First-principles data

[DFT-LDA] TiGe [#194]: ΔEf = -0.17 eV per atom